Computed values

Within r2SCAN, the Ca–Al complex (Ca_Hf–Al_Hf) in monoclinic HfO2 (#14) (charge -3, atom: Ca with 7 O at 2.21 to 2.48 Å, part of the defect) is found to have a Bader charge of Ca (ground state) of 1.57 e.
Within r2SCAN, the Si–Ca complex (Si_Al–Ca_Al) in 2H-AlN (charge 0, atom: Ca with 5 N at 2.18 to 2.95 Å, part of the defect) is found to have a Bader charge of Ca (ground state) of 1.40 e.
Within r2SCAN, vacancy-assisted Ca migration in Ta (#229) (replacing tantalum, with a tantalum-site vacancy as its partner) is found to have a Bader charge of Ca (at the transition state) of 1.13 e, a magnetic moment of Ca (at the transition state) of 0 μB, a relaxation volume (at the transition state) of 0.8 Å³ and a shortest Ca-Ta distance (at the transition state) of 2.93 Å.